r2SCAN gives an interstitial Bi in organosilicate glass (SiCOH) with a methyl-to-Si ratio of 1 (charge +2 e, most stable site in each amorphous cell, cell-averaged) (remark: this method missed its lab check; the glass is a bond-switching model) a distance from Bi to its nearest atom of 2.39 Å.
B2GP-PLYP-D3(BJ)//ωB97X-D3(BJ) gives dissociative electron ionisation of an isolated CF3NF2 molecule giving neutral NF2CF2, F⁺ and 2 outgoing electrons (parent molecule: pentafluoromethylamine) (remark: this method's mean absolute error is over its lab check's limit) a thermochemical threshold energy at 0 K of 22.64 eV.